We ran DFT (PBE) on La3Ti2AlO9 (space group P-3m1, trigonal) (remark: doubtful: the cell and its end members may not have kept one structure) and found that its mixing enthalpy with respect to Pm-3m LaAlO3 and Pm-3m LaTiO3 is 24.75 meV atom⁻¹.